When monoclinic LaLuV2O8 (P2/c, No. 13) (SL with (m, n) = (2, 2)) is calculated with r²SCAN, the average electron effective mass is 1.23 m_0.

We ran HSE06 on Ag2SiSSe2 (Cmc21) and found that its optical absorption threshold at 10 per micron is 3.022 eV, its reflectance at 589 nm is 20.61 %, its optical constant n at 589 nm is 2.663, its imaginary refractive index (589 nm) is 0.000, its optical constant n at 193 nm is 2.272 and its imaginary refractive index (193 nm) is 1.479.